Calculated properties

MACE-MPA-0 (machine-learned potential) predicts that Ni5Sc4Sr (space group P4/mmm, no. 123) (remark: without LO-TO splitting) has a highest phonon wavenumber at q = 0 (without LO–TO splitting) of 233 cm-1.
r²SCAN gives CdSnPSb (space group I212121) an a of 6.172 Å, a lattice constant b of 6.298 Å and a c-axis lattice parameter of 12.32 Å.
optB88-vdW predicts that S on the I site (S_I) (site 2 of 3) in SnI2 (space group C2/m, no. 12) (1 out of 18) (remark: doubtful) has a total spin magnetic moment of the cell of 0.087 μ_B and a highest spin moment of any atom of 0.013 μ_B.
GGA-PBEsol predicts that Sn2HfMg (space group R-3m, no. 166) has a density of states within about 0.2 eV of the Fermi energy of 0.392 states/eV per atom and a ⟨v_F⟩ of 7.713 10⁵ m/s.